r2SCAN run on interstitial C at the Σ3 (112)[1-10] symmetric tilt grain boundary in CsCl-type NiAl, 1.24 solute atoms per nm² (remark: not checked against measurements) finished: segregation energy at the most favorable site relative to the corresponding bulk NiAl site, negative if segregating = -1.19 eV